formula, space group, system, theory, remark, result
TiTaMn4, P-3m1, -, SevenNet-0 (machine-learned potential), -, cell volume per atom 13 Å3/atom
Mg3Y2Co2, Cmmm, -, r²SCAN, -, lattice parameter along the a axis 3.692 Å; cell length b 20.95 Å; c 3.903 Å; calculated density 4.056 g/cm³; nearest-neighbor distance averaged over all atoms 2.731 Å; min. Co–1NN distance 2.221 Å
TiNiGe, P-62m, -, revTPSS, -, DOS near EF (about ±0.2 eV) 0.648 states/eV per atom
Hf2TeOH2Br2, Pm, -, rev-vdW-DF2, doubtful, direction-averaged hole mass mh (harmonic mean) 0.892 m₀
Hf8Zn, I4/mmm, -, PBEsol, -, calculated E_gap 0.0 eV
FeIr4In3, P4/mmm, "under biaxial strain of +2.4% in the (001) plane, other dimensions fixed", PBEsol, -, calculated E_gap 0.0 eV
Ba4SbAsBr2, I-4m2, -, LDA, -, cell volume per atom 37 Å3/atom
NaSrSb, P63/mmc, -, LDA, -, bulk modulus 33 GPa